Computed values

La3Zn8GaIn3 in P-1, intermediate defect pair | DFT (r2SCAN) | shortest Ga–Ga distance: 3.205 Å
Sc8GaB18 in C2/c, intermediate defect pair | DFT (r2SCAN) | shortest Ga–Ga distance: 4.740 Å
Ca6GaAu7 in P1, two solute atoms far from each other | DFT (r2SCAN) | shortest Ga–Ga distance: 4.868 Å
Ti2Cu2Al11Ga in C2/m, middle pair | DFT (r2SCAN) | shortest Ga–Ga distance: 3.883 Å